Simulation summary

Within r2SCAN+rVV10, monoclinic K2UGeS4 (P2/m) is found to have a nearest neighbours (U–S) of 2.66 Å, a nearest neighbours (Ge–S) of 2.74 Å and a nearest neighbours (K–S) of 3.14 Å.